Simulation summary

Task: estimate the GGA-PBEsol result for MgLu2GeO6 (R3, no. 146) (+1.2% biaxial strain parallel to (0001)).
Answer: theoretical minimum vertical band gap 3.933 eV